DFT results

interfacial Sn in the Rh(111)/SiO2(0001) coincidence interface (crystalline SiO2, α-quartz structure, O-terminated), preferred site, area per solute 0.81 nm², surface cell ratio 13:4, relative rotation 13.9°, residual SiO2 strain -1.5% / -1.5% / DFT-r2SCAN (remark: an idealized interface, with no sites tried inside the SiO2) / shortest Sn-O distance from the solute 2.18 Å / shortest Sn-Rh distance from the solute 2.66 Å / Bader charge of the Sn solute 1.17 e / Voronoi volume of the Sn solute 15.0 Å³